LaPdAl$_{11}$ (C2/m, no. 12) was studied in r2SCAN meta-GGA, where its E$_{form}$ equals -0.3 eV per atom. Ba$_{5}$Sn$_{2}$Sb$_{6}$ (Pbam, no. 55) was studied in r²SCAN+rVV10, where its number of electrons in occupied 5p states per Ba atom equals 6.0, its Ba 5p-band center vs. VBM (occupied states) equals -13.63 eV, its number of electrons in occupied 5s states per Sn atom equals 1.4, its Sn 5s-band center vs. VBM (occupied states) equals -7.84 eV, its number of electrons in occupied 5p states per Sn atom equals 2.5 and its number of electrons in occupied 5s states per Sb atom equals 1.8. Zr$_{2}$Pd$_{9}$Ag (P4/mmm, no. 123) was studied in r2SCAN meta-GGA, where its N(E$_{F}$) equals 0.36 per eV per atom. Mg$_{2}$AgAu$_{3}$ (P4/mmm, no. 123) was studied in r2SCAN meta-GGA, where its density of states at the Fermi energy including spin-orbit interaction equals 0.27 per eV per atom. Within r2SCAN meta-GGA, Pd3AuB (C2/m) is found to have a Drude plasma energy ħΩ_p of 5.88 eV, a root mean square (RMS) electron velocity on the Fermi surface of 7.78 ×10⁵ m/s, a bulk resistivity × electron mean free path of 11.7 ×10⁻¹⁶ Ω m², a lowest free-carrier plasma energy of 5.43 eV, a largest intraband plasma frequency of 6.30 eV and a product of bulk resistivity and mean free path (ρ$_{0λ}$) along the optimal axis of 10.5 ×10⁻¹⁶ Ω m². Sb$_{2}$(PO$_{4}$)$_{3}$ (R$\bar{3}$, no. 148) was studied in r2SCAN meta-GGA, where its ΔE$_{hull}$ equals 35 meV per atom, its cohesive energy of the solid equals 4.87 eV per atom, its ρ equals 3.81 g/cm³ and its ΔH$_{f}$ (incl. SOC) equals -1.967 eV per atom. Sr$_{2}$LaAu$_{3}$ (Cmmm, no. 65) was studied in r2SCAN meta-GGA, where its Im ε$_{inter}$ at ħω = 0.5 eV equals 68, its Im ε$_{inter}$ at ħω = 0.75 eV equals 37, its Im ε$_{inter}$ at ħω = 1 eV equals 21, its Im ε$_{inter}$ at ħω = 1.25 eV equals 13, its Im ε$_{inter}$ at ħω = 1.5 eV equals 8.5 and its Im ε$_{inter}$ at ħω = 2 eV equals 7.0. LaBi (Fm-3m) was studied in r²SCAN+rVV10, where its solar absorptance α$_{s}$ (opaque) equals 60 %, its luminous transmittance T$_{lum}$ for a 10 nm thin film equals 36 % and its average interband contribution to Im(ε) in the 800–2500 nm range equals 11.